Simulation summary

[r2SCAN] GaAl2P2As in P3m1, at 0.5 GPa: change in volume = -0.586 %
[r2SCAN] monoclinic ordered Mg0.5Zn0.5Se in Cm, monoclinic: static permittivity = 8
[MS-B86bl] diamond cubic Sn, P = 0.5 GPa: computed band gap = 0.0 eV [experiment: Sn (α, Fd-3m) at ambient pressure: band gap = 0.0 eV (300 K)]
[PBEsol] Y2CN2O2 in P63/mmc, +2.25% uniaxial strain along [0001]: energy relative to the unstrained cell = 4.027 meV/atom, uniaxial stress, positive in tension = 4.211 GPa
[LDA] tetragonal Ag2 Hg1 Sb1 Te4 in I-42m, tetragonal: density of states within about 0.2 eV of the Fermi level = 0.439 states/eV per atom
[vdW-DF-cx] monoclinic Al1 Ga1 La1 in C2/m, monoclinic (remark: doubtful: it includes the strain energy of another functional's geometry): energy of formation = -0.6 eV per atom
[PBEsol] Mg2SiO4 in P-3m1, +1.2% uniaxial strain along [11-20]: energy relative to the unstrained cell = 0.609 meV/atom, uniaxial stress, positive in tension = 1.533 GPa
[r2SCAN] Ba2Zn4AlGaSn2 in Amm2 (remark: doubtful): density of states within about 0.2 eV of the Fermi level = 0.369 states/eV per atom
[r2SCAN] hexagonal ordered Ti2In0.5Al0.5 in P-6m2, hexagonal: density of states within about 0.2 eV of the Fermi level = 1.065 states/eV per atom, Drude plasma energy (mean over directions) = 2.600 eV, Drude plasma energy (in the basal plane) = 2.410 eV, Drude plasma energy (along c) = 2.944 eV, resistivity times mean free path, ρλ (mean over directions) = 15.65 10⁻¹⁶ Ω m², resistivity times mean free path, ρλ (in the basal plane) = 18.33 10⁻¹⁶ Ω m²
[r²SCAN+D3(BJ)-ATM] monoclinic Ca5 Mg1 S6 in C2/m, monoclinic: lowest optical phonon at the zone centre (negative if imaginary) = 151.4 cm⁻¹, mean electronic relative permittivity = 4.691, long-wavelength refractive index (mean over directions) = 2.166
[GW (G0W0 from r²SCAN)] monoclinic Cl in P21/c, monoclinic: computed smallest direct gap = 5.052 eV
[HSE06] tetragonal Cu1 Hf3 in P4/mmm, tetragonal: computed band gap = 0.0 eV
[HSE06+D3(BJ)] rhombohedral Al1 In1 S6 Zn3 in R3m, rhombohedral, keeping the Zn3GaAlS6 lattice: computed band gap = 1.2 eV
[PET-OMat-S (machine-learned potential)] monoclinic In1 S1 Sb1 in P21/m, monoclinic: volume = 30 Å³ per atom
[LDA] orthorhombic Al2 Au2 Hf1 Zr1 in Amm2, orthorhombic: computed band gap = 0.0 eV
[LDA] BaAg2GaGe in I4mm: density of states within about 0.2 eV of the Fermi level = 0.398 states/eV per atom
[HSE06] ScAu2Sb in P4/mmm (remark: doubtful: it includes the strain energy of another functional's geometry): energy of formation = -0.5 eV per atom
[r2SCAN] monoclinic C3 Ge4 Si3 Sn2 in Cm, monoclinic: mean distance from Ge to its nearest neighbour = 2.069 Å, mean distance from Sn to its nearest neighbour = 2.286 Å
[r²SCAN+D3(BJ)] rhombohedral ordered K2Se0.5Te0.5 in R-3m, rhombohedral: energy of formation = -1.3 eV per atom
[HSEsol] CaCo2Si2 in I4/mmm: density of states within about 0.4 eV of the Fermi level = 0.228 states/eV per atom, highest zone-centre vibration of the computed cell = 420.4 cm⁻¹
[MS-B86bl] tetragonal C2 Cs1 Cu1 in P42/mmc, tetragonal, under uniaxial strain of -0.75% in the [110] direction: energy relative to the unstrained cell = 0.039 meV/atom, uniaxial stress, positive in tension = -0.037 GPa
[LDA] rhombohedral Ca2 Cl1 P1 in R-3m, rhombohedral: energy of formation = -1.8 eV per atom
[HSE06] monoclinic S5 Se1 V2 Zr1 in Cm, monoclinic: net moment = 0.2 μB per atom
[PBEsol] monoclinic Pb3 S2 Sn2 Te3 in Cm, monoclinic: density = 7.435 g/cm³, mean distance to the nearest neighbour = 3.015 Å, lattice constant a = 7.543 Å, lattice constant b = 4.358 Å, lattice constant c = 17.93 Å, β of the conventional cell = 98.07 °